Simulation summary

1. gaseous Nb(OEt)2, name: diethoxoniobium: binary-encounter-Bethe (BEB) theory on G0W0 levels//ωB97X-D3(BJ) (remark: not checked against measurements) peak total electron-impact ionisation cross-section 22.0 Å², incident electron energy at maximum ionization cross section 74 eV
2. interstitial H near the interface of Al2O3 on cation-terminated In0.5Ga0.5As(001), 7.3 Å into the In0.5Ga0.5As from interface 1, the upper cation-terminated (001) face of In0.5Ga0.5As against Al2O3, bonded to 1 As at charge +1, bonded to 1 Ga at charge -1: TASK (remark: one site in one model; shallow levels aren't counted) equilibrium charge state with EF = E_VBM of In₀.₅Ga₀.₅As 1 e, q(EF = E_CBM), In₀.₅Ga₀.₅As -1 e
3. AlH(N(CH₃)₃)* → Al(N(CH₃)₃)* + H* on the Al/Ru-terminated RuAl(110) surface: harmonic transition-state theory on RPBE//rev-vdW-DF2 log10 of the forward rate constant in s⁻¹ at 200 °C 12.9, log10 of the forward rate constant in s⁻¹ at 300 °C 13.0, log10 of the forward rate constant in s⁻¹ at 400 °C 13.1, log₁₀(k_−1/s⁻¹), reverse step, per site with θ = 1 for each reacting adsorbate, T = 300 °C 13.1
4. Cr adatom on W(100): r2SCAN+rVV10 (remark: this method missed its lab check on metal adatoms; the program warned about an electronic state; functionals disagree on its spin; the slab's magnetism may be an artefact) ΔE_ads from the free atom (negative = exothermic) -3.432 eV
5. reaction Ni(CH2CHCH2)(Cp)* → Ni(Cp)* + CH2CHCH2* on Al/Ni-terminated NiAl(110) precovered with 4.3 C2H5 per nm², surface cell area 0.94 nm²: rev-vdW-DF2 (remark: the layer rearranges into a higher form than its reference, and a lower one may exist; DFT didn't follow the whole path) breaking Ni-C bond distance at the TS 2.72 Å, imaginary frequency of the transition state (magnitude, rigid slab) 24 cm⁻¹, net QTAIM charge on the adsorbate in the transition state -1.15 e, ZPE correction to the forward barrier -0.09 eV
6. low-density a-InGaZnO₄ model with ρ = 5.53 g·cm⁻³, O atom (bonded to 2 In, 1 Ga and 1 Zn; 2.85 Å from the defect) at interstitial H (charge -1; as H on metal; nearest metals Ga at 1.5 Å, Ga at 2.7 Å, Ga at 2.8 Å, Ga at 3.2 Å and Zn at 3.3 Å): r2SCAN (remark: such values missed their lab check; a learned potential made the glass; usually not the lowest form at this charge; includes a lasting rearrangement of the glass) C_Q(¹⁷O) -2.02 MHz, asymmetry parameter η of the electric field gradient tensor 0.87
7. cubic Y2O3 (space group Ia-3), Ge on Y's site next to Hf on Y's site, charge 0, on the Y site with 6 O at 2.28 Å and the Y site with 6 O at 2.25 to 2.33 Å, atom: O with 1 Hf at 2.09 Å and 2 Y at 2.20 to 2.21 Å, 2.1 Å from the defect: r2SCAN ΔSCF (remark: such values missed their lab check) O 1s BE shift vs. pristine crystal -0.35 eV, initial-state component of the oxygen 1s XPS chemical shift, referenced to the defect-free host -0.23 eV, screening contribution to the O 1s binding-energy shift with respect to the pristine crystal -0.12 eV
8. amorphous Ga-Zn mixed oxide with a molar Ga-to-Zn ratio of 1:1, O atom (bonded to 2 Ga and 2 Zn; 2.77 Å from the defect) at an O vacancy holding one H (charge +1; as H on metal; the missing O was bonded to 1 Ga and 3 Zn; nearest metals Zn at 2.0 Å, Zn at 2.0 Å, Ga at 2.1 Å, Zn at 2.1 Å and Ga at 3.2 Å): r2SCAN (remark: such values missed their lab check; a learned potential made the glass) C_Q(¹⁷O) 2.02 MHz, asymmetry parameter η of the electric field gradient tensor 0.45
9. gas-phase WF₄(OH) fragmenting into WF₃(OH) and atomic fluorine: CCSD(T)//ωB97X-D3(BJ) (remark: not checked against measurements) bond strength (BDE, 0 K) 4.75 eV
10. amorphous 2:1:2 indium-gallium-zinc oxide, O atom (bonded to 2 In and 2 Zn; 2.57 Å from the defect) at interstitial H (charge +1; as a hydroxyl; nearest metals Zn at 2.4 Å, In at 2.7 Å, In at 2.7 Å, In at 2.8 Å and Zn at 2.9 Å): r2SCAN (remark: such values missed their lab check; a learned potential made the glass) C_Q(¹⁷O) -2.56 MHz, asymmetry parameter η of the electric field gradient tensor 0.43
11. Si(110) with a monolayer of H (one on each outermost Si atom), etch step (*Si)(*SiH)2SiBr + HBr(g) → (*SiH)2SiBr2 + *SiH (HBr breaking the Si-Si back bond), 1.25 nm² surface cell: HSE06-D3(BJ)//r2SCAN+rVV10 with a ωB97M-V cluster correction (remark: r2SCAN+rVV10 missed its lab check on barriers) ΔE‡ relative to the adsorbed reactants 2.48 eV, E(TS) − E(separated reactants) 2.27 eV, reverse barrier height 2.76 eV
12. gaseous MgCpBr, name: bromo(cyclopentadienyl)magnesium: binary-encounter-Bethe (BEB) theory on G0W0 levels//ωB97X-D3(BJ) (remark: not checked against measurements) incident electron energy at maximum ionization cross section 65 eV
13. Ge vacancy near the SiO₂/Si₀.₅Ge₀.₅(001) interface (Si₀.₅Ge₀.₅ strained to Si), distance into Si₀.₅Ge₀.₅ from interface 2: 3.3 Å, first coordination shell of 2 Ge and 2 Si: r2SCAN (remark: one site in one model; one charge is only metastable; a nearby site is lower; a lower state of another sort isn't counted; not converged with the cell's size; the same calculation in HSE06 missed its lab check) defect transition level (0/-1) above EV of Si₀.₅Ge₀.₅ -0.13 eV
14. amorphous 1:3:2 indium-gallium-zinc oxide, O atom (neighbours In at 2.05 Å (which has 5 O), In at 2.08 Å (5 O), Zn at 2.22 Å (5 O)), undefected host, quenched structure no. 7, broadening width 1 eV, energies corrected to reproduce the experimental peak in ZnO: LAK with a full core hole on r2SCAN geometries (remark: such values missed their lab check; a learned potential made the glass) oxygen K-edge XAS onset (0.25 Mb cross-section threshold) 530.24 eV, O K-edge XAS intensity-weighted average energy (IWAE, 528–548 eV) 537.91 eV, E_peak (O K-edge XAS, peak 1 of 3) 531.7 eV, absorption peak position E_peak at the O K edge (peak 2 of 3) 536.9 eV, E_peak (O K-edge absorption, peak 3 of 3) 542.1 eV
15. BeO (space group P6₃mc, #186), B4 structure, tensile axis ∥ [0001], uniaxial stress state: RPBE tensile Cauchy stress σ at a strain of 10% 25.5 GPa, tensile Cauchy stress σ at a strain of 12.5% 15.6 GPa
16. free-standing Hf₀.₅Zr₀.₅O₂ slab (parent phase: polar orthorhombic Pca21, orientation: (001), cation layers: 6), P ∥ c, Hf/Zr layer-ordered, 1×2 supercell, passivated by 2 OH⁻ on the +P face and 2 H⁺ on the −P face, 1 Ca_Hf + 1 V_O per 53 Å², dopants in the top cation layer of the +P face: r2SCAN on r2SCAN+rVV10 geometries (remark: not checked against measurements; includes a lasting rearrangement of the host) solution energy per calcium atom from rock-salt CaO, releasing monoclinic HfO₂ -0.592 eV per Ca
17. amorphous In-Ga oxide (In:Ga = 3:1), O atom (bonded to 4 In; 2.89 Å from the defect) at interstitial H (charge -1; as H on metal; nearest metals In at 1.8 Å, In at 2.0 Å, Ga at 2.9 Å, In at 3.1 Å and In at 3.3 Å): r2SCAN (remark: such values missed their lab check; a learned potential made the glass; usually not the lowest form at this charge; the sign means little, as η is near 1) C_Q(¹⁷O) -1.54 MHz, asymmetry parameter η of the electric field gradient tensor 0.98
18. aqueous cleavage of the Si-O bond of Si(C(CH3)3)(CH3)2-OSiH3 (a cluster model of a silylated oxide or low-k film) by H3PO4, 3 more waters included explicitly, 1 mol dm⁻³ etchant, proceeds directly with no adduct: ωB97M-V/SMD//B3LYP-D4 (remark: this method missed its lab check) gas-phase electronic contribution to the activation free energy at 25 °C 10.8 kJ/mol, continuum solvation contribution to the Gibbs energy of activation at 25 °C 55.0 kJ/mol, ΔZPE term of the free-energy barrier ΔG‡ at 25 °C 6.0 kJ/mol, thermal enthalpy component of the free energy barrier at 25 °C -0.8 kJ/mol, entropic contribution (−TΔS‡) to the Gibbs free energy of activation at 25 °C 56.9 kJ/mol
19. gaseous CoCp(C2Me2), name: (2-butyne)(cyclopentadienyl)cobalt: binary-encounter-Bethe (BEB) theory on Hartree-Fock orbitals with an ωB97M-V threshold (remark: not checked against measurements; its ionization threshold is unsure; a ground state's spin is unsure) total EI cross section (8 eV) 0.0891 Å², total EI cross section (10 eV) 0.837 Å², total EI cross section (12 eV) 2.16 Å², total EI cross section (15 eV) 4.10 Å², total EI cross section (20 eV) 8.64 Å², total EI cross section (30 eV) 15.6 Å²
20. H-transfer step from adsorbed BHF₂ to the Ir(100) surface, BHF₂* → BF₂* + H*: harmonic transition-state theory on r2SCAN+rVV10//rev-vdW-DF2 (remark: the same calculation in rev-vdW-DF2 missed its lab check on barriers; no saddle, as the path falls straight to the products; a reactant or product has no intact minimum) log₁₀(k_−1/s⁻¹), reverse step, per site with θ = 1 for each reacting adsorbate, T = 300 °C -2.6
21. 2H-AlN, S-Ga pair (S_N–Ga_Al), charge 0, spin 1/2, about Cs symmetry, nucleus: Al with 4 N at 1.89 to 1.92 Å, 2.64 Å from the atom with the most spin, mean of 2 alike: HSE06 (remark: the isotropic part lacks core polarization) smallest-magnitude principal value of the ²⁷Al hyperfine tensor 8.92 MHz, principal ²⁷Al hyperfine coupling of second-largest magnitude -9.45 MHz, principal ²⁷Al hyperfine coupling of largest magnitude -9.50 MHz
22. α-cristobalite SiO2(101) with 4.9 single silanols per nm², band of the O-H stretch of OH bonded to Ga and Si (one mode per cell) at the reacting site after the step Ga-O-H* + HfCl4 → Ga-O-HfCl3* + HCl (earlier: GaMe3 binds at O-H and loses Me as CH4, then H2O replaces the grafted group's Me with OH, releasing CH4 (twice)), 1.6 nm² cell: r2SCAN+rVV10 (remark: not checked against measurements; the product may have lower forms) infrared intensity per cell for polarization perpendicular to the surface 21 km/mol
23. Ir(EtCp)(CO)2 + CH₃ → Ir(cyclo[C(CHCH₃)CHCHCHCH])(CO)₂ + CH₄ in the gas phase: ωB97M-V//ωB97X-D3(BJ) (remark: this method missed its lab check on transition metals' reaction enthalpies) enthalpy of reaction at 298 K -66.1 kJ/mol, free enthalpy of reaction ΔrG at 100 °C and 1 bar -68.5 kJ/mol, free enthalpy of reaction ΔrG at 200 °C and 1 bar -68.8 kJ/mol, free enthalpy of reaction ΔrG at 300 °C and 1 bar -69.1 kJ/mol, free enthalpy of reaction ΔrG at 400 °C and 1 bar -69.3 kJ/mol
24. aqueous Si(OH)₃-Ge(GeH₃)₃ + F⁻ reaction (Si–Ge cleavage, SiGe cluster model), 3 additional explicit water molecules, 1 M etchant, associative mechanism: LC-ωPBE-D3(BJ)/SMD//B3LYP-D4 (remark: this method missed its lab check) Gibbs energy ΔG of the post-reactive complex relative to the reactants at infinite separation (25 °C) -47.4 kJ/mol
25. initially bare α-MoO3(010), after replacing 5.4 O per nm² by S, 1.29 nm² surface cell: r2SCAN+rVV10 (remark: the slab may be too thin) change in the vacuum level from the unmodified surface, with potentials aligned deep in the slab -0.84 eV
26. Si₂H₆* → SiH₃SiH₂* + H* on the Ni-terminated δ-Ni₂Si(100) surface (b < a < c setting) with 13.4 Si/nm² preadsorbed, surface cell area 1.05 nm²: RPBE//rev-vdW-DF2 (remark: not checked against measurements; the surface itself rearranges) reaction energy at infinite separation of the adsorbed species -1.40 eV
27. gas-phase ligand exchange Rh(hfac)(CO)2 + SiH2Cl2 → RhH(CO)2 + SiHCl2OC(CF3)(CHC(CF3)(O)), hfac: hexafluoroacetylacetonate: transition-state theory with Eckart tunneling on r2SCAN-D4//ωB97X-D3(BJ) (remark: not checked against measurements) log10 rate constant (cm3 molecule-1 s-1, 100 °C, high-P limit) -27.5, log10 rate constant (cm3 molecule-1 s-1, 200 °C, high-P limit) -25.0, log10 rate constant (cm3 molecule-1 s-1, 300 °C, high-P limit) -23.4, log10 rate constant (cm3 molecule-1 s-1, 400 °C, high-P limit) -22.3
28. interstitial H near the HfO₂/In-terminated InAs(001) interface, 1.8 Å into the InAs from interface 1, the upper cation-terminated (001) face of InAs against HfO2, bonded to 1 O at charge +1, bonded to 1 In at charge -1: HSE06 (remark: one site in one model; one charge is only metastable; its depth differs with its charge; this method missed its lab check; includes rebonding) vertical charge transition level above the InAs VBM (charge 0 → +1) 0.57 eV, energy gained by relaxing the defect in charge state +1 from the geometry of charge state 0 1.77 eV, 1D configuration coordinate offset ΔQ, charge states +1/0 15.0 amu^½ Å
29. OsAl (space group Pm-3m, #221), freestanding nanowire (growth direction [111], diameter 0.96 nm), modeled as a periodic Al₁₄Os₁₄ cell of 28 atoms: r2SCAN (remark: not checked against measurements; magnetic here, unlike the bulk, perhaps spuriously) excess energy with respect to bulk at 0 K 0.983 eV per atom, (E − E_bulk)/A at 0 K (A the nominal surface area) 2.81 J/m²
30. β-Si₃N₄(0001) functionalized with 6.0 NH₂ and 6.0 NH per square nanometer, reaction N-H* + ScCp3 → N-Sc(C5H5)2* + CpH (first ligand exchange), 1.50 nm² supercell: transition-state theory on HSE06-D3(BJ)//r2SCAN+rVV10 (remark: r2SCAN+rVV10 missed its lab check on barriers) log10(kf/s⁻¹) at 100 °C starting from the adsorbed pre-reaction complex -7.4, log10(kf/s⁻¹) at 200 °C starting from the adsorbed pre-reaction complex -3.2, log10(kf/s⁻¹) at 300 °C starting from the adsorbed pre-reaction complex -0.4, log10(kf/s⁻¹) at 400 °C starting from the adsorbed pre-reaction complex 1.6
31. hydroxylated (-111) surface of monoclinic HfO₂ with 2.3 terminal OH/nm² and 2.3 bridging OH/nm², band of the symmetric Mo-O stretch of O bonded to Hf and Mo (one mode per cell) at the reacting site after the step O-MoO2Cl* + H2O → O-MoO2(OH)* + HCl (earlier: MoO2Cl2 binds at O-H and loses Cl as HCl), cell area 1.3 nm²: r2SCAN+rVV10 (remark: such values missed their lab check in r2SCAN+rVV10; the product may have lower forms) harmonic vibrational frequency 879 cm⁻¹, ω_harm (D in place of H) 879 cm⁻¹
32. P42/nmc-phase HfO₂ whose cation sites are 12.5% Y and whose O sites are 3.12% vacant, the vacancies compensating the dopant, polar-phase (111) in-plane lattice, ε∥ = 0%, this phase in its lowest-energy epitaxial orientation, single quasirandom Hf₂₈Y₄O₆₂ supercell: HSE06 on r2SCAN+rVV10 geometries (remark: not checked against measurements; the tetragonal cell is distorted, and is tetragonal only on average) E_HOMO − E_HOMO(polar Pca2_1 film), anion-aligned -0.02 eV, ΔE_CBM vs polar Pca21 film (anion alignment) 0.60 eV